Computed values

| Compound | Space group | System | Theory | Remark | Isotropic ⁹¹Zr hyperfine coupling a [MHz] |
|---|---|---|---|---|---|
| monoclinic ZrO2 | P21/c | Sc on Zr's site next to Y on Zr's site, charge -1, spin 1/2, about C1 symmetry, nucleus: Zr with 7 O at 2.06 to 2.19 Å, 2.18 Å from the atom with the most spin | HSE06 | this charge is never the stable one; the isotropic part is numerically unsure by about 3 MHz; the isotropic part lacks core polarization | 10.8 |